DFT results

| formula | space group | functional | atomic volume [Å3/atom] |
|---|---|---|---|
| P2O2Se | I4/mmm | BEEF-vdW | 13 |